Calculated properties

orthorhombic CuLi₄NI₂ [Immm, No. 71] was studied in HSE06, where its minimum optical phonon frequency ω_min at the Γ point (imaginary modes negative) equals 55.09 cm⁻¹.